When Ca2Cu3Mn3Tc8O24 (Pmmm) is calculated with r2SCAN+U, the stabilisation energy of the lowest-energy order found (collinear or non-collinear) with respect to the candidate's own magnetic order is 2.9 meV per magnetic atom, the energy gain of noncollinear order at fixed geometry is 5.9 meV per magnetic atom, the angle between the nearest non-collinear spins is 107 °, the energy lowering from the most stable collinear to a non-collinear spin structure is 2.9 meV per magnetic atom, the energy lowering from the most stable planar or collinear to a non-coplanar spin structure is 0.0 meV per magnetic atom and the energy of the FM state above the lowest magnetic order (collinear or noncollinear) is 186 meV per magnetic atom.

When AlSi3C3N (P3m1) is calculated with DFT-r2SCAN, the energy relative to competing phases is 34 meV/atom and the cohesive energy (E_coh) is 6.25 eV per atom.

When Sc2MnAlBi (P21) is calculated with r2SCAN+rVV10, the formation energy from the elements is -0.5 eV per atom.

When WFe2B4 (Immm) is calculated with DFT-r2SCAN, the mean atomic volume is 8 Å3/atom.

We ran r2SCAN+U on VSbO3 (Pnma) and found that its maximum local moment m_max is 1.59 μ_B, its spontaneous magnetization is 0.40 T and its energy advantage of parallel spin alignment over the best alternative arrangement is 1 meV per magnetic atom.

We ran r2SCAN+U on V3O5 (Cmcm) and found that its theoretical density is 4.32 g/cm3, its energy relative to competing phases is 12 meV/atom and its density of states at the Fermi energy is 0.27 per eV per atom. Experimentally, V3O5 (low-temperature phase, P2/c) has a density of 4.72 g/cm³ (298 K, calculated from X-ray cell).

When GaNbO3 (R-3) is calculated with DFT-r2SCAN, the magnetic moment per atom is 0.0 μB/atom.

We ran DFT-r2SCAN on the (110) surface plane of Ag2TeO3 (P21/c) and found that its surface energy γ is 0.3 J m-2.

When LiBe4N3 (R-3m) is calculated with DFT-HSE06, the computed minimum direct energy gap is 5.87 eV.

When ZrV2S5 (P-1) is calculated with r2SCAN+rVV10 (remark: the magnetic order is undecided), the maximum local moment m_max is 2.13 μ_B, the spontaneous magnetization is 0.00 T, the absolute spin polarisation at the Fermi level is 0.00 % and the energy advantage of parallel spin alignment over the best alternative arrangement is -14 meV per magnetic atom.

We ran r2SCAN+U on ZnPtCrO3 (P3m1) and found that its mean atomic volume is 11 Å3/atom.

We ran r2SCAN+rVV10 on Zr2S5 (P21/m) and found that its computed minimum direct energy gap is 1.30 eV.